First-principles data

RPBE on rescaled r2SCAN geometries run on cubic HfN [#225], free-standing 1.12 nm thick (110) film, 7-atomic-layer-thick film (remark: not checked against measurements) finished: excess energy over the bulk crystal (0 K) = 0.309 eV/atom, excess energy per nominal surface area (0 K) = 2.36 J/m²
PBEsol on rescaled r2SCAN geometries run on cubic TaC [#225], free-standing 1.04 nm diameter [110] nanowire, 24-atom Ta12C12 repeat unit (remark: not checked against measurements) finished: excess energy over the bulk crystal (0 K) = 0.950 eV/atom, excess energy per nominal surface area (0 K) = 3.59 J/m²
RPBE on rescaled r2SCAN geometries run on cubic AuAl2 [#225], free-standing 1.04 nm thick (111) film, 9 atomic planes, both surfaces ending in Al 0.87 Å above the adjacent Au plane as cut (remark: not checked against measurements) finished: excess energy over the bulk crystal (0 K) = 0.213 eV/atom, excess energy per nominal surface area (0 K) = 0.96 J/m²
r²SCAN run on tetragonal Ru2Al3 [#139], free-standing 0.75 nm diameter [100] nanowire, 10-atom Al6Ru4 repeat unit (remark: not checked against measurements; magnetic here, unlike the bulk, perhaps spuriously) finished: excess energy over the bulk crystal (0 K) = 1.055 eV/atom, excess energy per nominal surface area (0 K) = 2.34 J/m²
RPBE on rescaled r2SCAN geometries run on hexagonal TaSi2 [#180], free-standing 0.66 nm thick (0001) film, 3-atomic-layer-thick film (remark: not checked against measurements) finished: excess energy over the bulk crystal (0 K) = 0.611 eV/atom, excess energy per nominal surface area (0 K) = 2.18 J/m²
RPBE on rescaled r2SCAN geometries run on trigonal Pt2Al3 [#164], free-standing 1.48 nm thick (01-12) film, 21-atomic-layer-thick film (remark: not checked against measurements) finished: excess energy over the bulk crystal (0 K) = 0.188 eV/atom, excess energy per nominal surface area (0 K) = 1.36 J/m²
r2SCAN on rescaled PBEsol geometries run on cubic Co [#225], free-standing 3 nm thick (111) film, 15-atomic-layer-thick film (remark: not checked against measurements) finished: excess energy over the bulk crystal (0 K) = 0.106 eV/atom, excess energy per nominal surface area (0 K) = 2.38 J/m²
r²SCAN run on hexagonal Al3Ir [#194], free-standing 0.85 nm diameter [2-1-10] nanowire, 16-atom Al12Ir4 repeat unit (remark: not checked against measurements; partly reconstructed from the ideal cut) finished: excess energy over the bulk crystal (0 K) = 0.720 eV/atom, excess energy per nominal surface area (0 K) = 1.61 J/m²